First-principles data

DFT-r2SCAN gives CaLaMgNbO6 (Cm) a maximum effective transverse piezoelectric stress constant of a clamped thin film of 1.63 C/m².
r2SCAN+rVV10 and r2SCAN gives monoclinic Cs2Hg3I8·H2O (Cm) a maximum effective transverse piezoelectric stress constant of a clamped thin film of 0.17 C/m² and a maximum harvesting FOM (e_31,f)²/(ε_0ε_r) of 0.32 GPa.
r2SCAN+rVV10 and r2SCAN predicts that monoclinic SnH5C2PO3 (Cc) has a maximum effective transverse piezoelectric stress constant of a clamped thin film of 0.36 C/m² and a maximum harvesting FOM (e_31,f)²/(ε_0ε_r) of 2.0 GPa.
DFT-r2SCAN gives Ag2AlAsS4 (P1) a maximum effective transverse piezoelectric stress constant of a clamped thin film of 0.30 C/m² and a maximum harvesting FOM (e_31,f)²/(ε_0ε_r) of 0.99 GPa.
DFT-r2SCAN gives hexagonal Li2B10H10 (P6422) a maximum effective transverse piezoelectric stress constant of a clamped thin film of 0.03 C/m² and a maximum harvesting FOM (e_31,f)²/(ε_0ε_r) of 0.02 GPa.
DFT-r2SCAN gives rhombohedral Ag3SF (R3) a maximum effective transverse piezoelectric stress constant of a clamped thin film of 1.07 C/m² and a maximum harvesting FOM (e_31,f)²/(ε_0ε_r) of 7.9 GPa.
r2SCAN+rVV10 and r2SCAN predicts that orthorhombic Ba2ScGaS5 (Cmc21) has a maximum effective transverse piezoelectric stress constant of a clamped thin film of 0.36 C/m² and a maximum harvesting FOM (e_31,f)²/(ε_0ε_r) of 1.2 GPa.
r2SCAN+rVV10 and r2SCAN predicts that monoclinic Tl2ZnI4 (P21) has a maximum effective transverse piezoelectric stress constant of a clamped thin film of 0.13 C/m² and a maximum harvesting FOM (e_31,f)²/(ε_0ε_r) of 0.16 GPa.
DFT-r2SCAN predicts that Sn2(PO4)Cl (Ama2) has a maximum effective transverse piezoelectric stress constant of a clamped thin film of 0.39 C/m² and a maximum harvesting FOM (e_31,f)²/(ε_0ε_r) of 0.69 GPa.
DFT-r2SCAN predicts that monoclinic Ag2HgGeSeS3 (Cm) has a maximum effective transverse piezoelectric stress constant of a clamped thin film of 0.58 C/m² and a maximum harvesting FOM (e_31,f)²/(ε_0ε_r) of 2.6 GPa.
DFT-r2SCAN gives orthorhombic La2Hf2O7 (Cmc21) a maximum effective transverse piezoelectric stress constant of a clamped thin film of 3.09 C/m².
DFT-r2SCAN predicts that orthorhombic (H3O)LiSO4 (Pna21) has a maximum effective transverse piezoelectric stress constant of a clamped thin film of 0.18 C/m² and a maximum harvesting FOM (e_31,f)²/(ε_0ε_r) of 0.61 GPa.
DFT-r2SCAN predicts that Ag2HgSiSeS3 (Cm) has a maximum effective transverse piezoelectric stress constant of a clamped thin film of 0.66 C/m² and a maximum harvesting FOM (e_31,f)²/(ε_0ε_r) of 3.6 GPa.
DFT-r2SCAN predicts that tetragonal SrAg2F8 (I422) has a maximum effective transverse piezoelectric stress constant of a clamped thin film of 0.04 C/m² and a maximum harvesting FOM (e_31,f)²/(ε_0ε_r) of 0 GPa.
r2SCAN and HSE06 gives orthorhombic ordered Ba0.5Sr0.5CuO2 (Amm2) a maximum effective transverse piezoelectric stress constant of a clamped thin film of 0.84 C/m².
DFT-r2SCAN gives orthorhombic CsH2F3 (P212121) a maximum effective transverse piezoelectric stress constant of a clamped thin film of 0.02 C/m² and a maximum harvesting FOM (e_31,f)²/(ε_0ε_r) of 0.01 GPa.
DFT-r2SCAN predicts that orthorhombic BaSrPdO3 (Imm2) has a maximum effective transverse piezoelectric stress constant of a clamped thin film of 0.51 C/m² and a maximum harvesting FOM (e_31,f)²/(ε_0ε_r) of 1.5 GPa.
r2SCAN+U and HSE06 predicts that TaMo2O8 (Cm) has a maximum effective transverse piezoelectric stress constant of a clamped thin film of 0.68 C/m² and a maximum harvesting FOM (e_31,f)²/(ε_0ε_r) of 4.8 GPa.
DFT-r2SCAN gives orthorhombic BaZnF4 (Cmc21) a maximum effective transverse piezoelectric stress constant of a clamped thin film of 0.74 C/m² and a maximum harvesting FOM (e_31,f)²/(ε_0ε_r) of 4.4 GPa.
r2SCAN+rVV10 and r2SCAN predicts that Ag2SiSe3 (Cmc21) has a maximum effective transverse piezoelectric stress constant of a clamped thin film of 0.21 C/m² and a maximum harvesting FOM (e_31,f)²/(ε_0ε_r) of 0.5 GPa.
r2SCAN+rVV10 and r2SCAN predicts that tetragonal Hg3BeTe4 (I-42m) has a maximum effective transverse piezoelectric stress constant of a clamped thin film of 0.22 C/m² and a maximum harvesting FOM (e_31,f)²/(ε_0ε_r) of 0.3 GPa.
r2SCAN+rVV10 and r2SCAN predicts that monoclinic SrSn3Se4 (Pm) has a maximum effective transverse piezoelectric stress constant of a clamped thin film of 0.85 C/m² and a maximum harvesting FOM (e_31,f)²/(ε_0ε_r) of 1.8 GPa.